First-principles data

Within DFT (r2SCAN), SrPdAuSi2 in I-4m2, tetragonal is found to have an interband ε2 (3 eV) of 9.8 and an interband ε2 (5 eV) of 5.5.

Ca2Zn3Ge in Pmc21, orthorhombic was studied in DFT (r2SCAN), where its interband ε2 (0.5 eV) equals 28, its interband ε2 (0.75 eV) equals 23, its interband ε2 (1 eV) equals 17, its interband ε2 (1.25 eV) equals 20, its interband ε2 (1.5 eV) equals 21 and its interband ε2 (2 eV) equals 24.